DFT results

tin ditelluride (Fd-3m) | PET-MAD-S 1.6 (machine-learned potential) | V/N 33.7 Å3/atom
InB2Sb3 (Imm2) | PET-MAD-S 1.6 (machine-learned potential) | V/N 22.5 Å3/atom